DFT (r2SCAN) predicts that N substituting for O (site 3 of 3) in MgLa2HfO6 [P21/c] (4.17% N) has a calculated widest gap in the density of states around E_F of 3.036 eV and a calculated gap between the highest occupied and lowest unoccupied levels of 1.240 eV.
HSE06+D3(BJ) predicts that Al at the S position (site 2 of 3) in zirconium sulfide ZrS₃ [No. 11] (1-in-36 replacement) has a calculated widest gap in the density of states around E_F of 0.832 eV and a calculated gap between the highest occupied and lowest unoccupied levels of 0.000 eV. When undoped ZrS3 (ZrSe3 type, P21/m) is measured, the optical gap is 2.2 eV (optical absorption).
AM05 predicts that In at the Zn position (site 2 of 2) in beryllium zinc telluride BeZnTe₂ [No. 8] (1-in-8 replacement) has a calculated widest gap in the density of states around E_F of 1.271 eV and a calculated gap between the highest occupied and lowest unoccupied levels of 0.000 eV.
B3PW91 gives Bi at the Sb position in O₅SbV [No. 15] (1-in-4 replacement) a calculated widest gap in the density of states around E_F of 3.109 eV and a calculated gap between the highest occupied and lowest unoccupied levels of 3.109 eV.